Within r2SCAN meta-GGA, orthorhombic Au4In4SnSb3 (#38) (remark: doubtful) is found to have a mixing enthalpy with respect to Amm2 AuInSn and Amm2 AuInSb of 0.899 meV/atom.